DFT results

Compound	Space group	Theory	Remark	ΔEf [eV per atom]
S₃Se₄Zn₇	Imm2, orthorhombic	DFT (PBEsol)	-	-0.72
Zn5HgTe6	P31m	DFT (r2SCAN)	-	-0.50
Br₂CdCl₂KRb	Cmcm, orthorhombic	hybrid DFT (HSE06)	-	-1.64
Ag2CdGeSe3Te	Amm2	DFT (PBEsol)	-	-0.18
Pt₂S₄Te₂V	C2/m, monoclinic	MS0	doubtful: it includes the strain energy of another functional's geometry	-0.42
BaMo₂O₈Tl₂	R-3m, rhombohedral	DFT (PBEsol)	-	-2.01
Ba₃Pd₄Zn₄	I-43m, cubic	optB88-vdW	doubtful: it includes the strain energy of another functional's geometry	-0.52
Bi₂PTi₆	P-62m, hexagonal	AM05	doubtful: it includes the strain energy of another functional's geometry	-0.54
Mo₂O₈Zr	Pmn2₁, orthorhombic	DFT (PBEsol)	-	-2.41
S₃SnSr₂	C2/c, monoclinic	DFT (r2SCAN)	doubtful: it includes the strain energy of another functional's geometry	-1.76
Ba3MgGe2	Ibam	DFT (LDA)	doubtful: it includes the strain energy of another functional's geometry	-0.51
In2Ga3P2Sb3	Cm	hybrid DFT (HSE06)	-	-0.27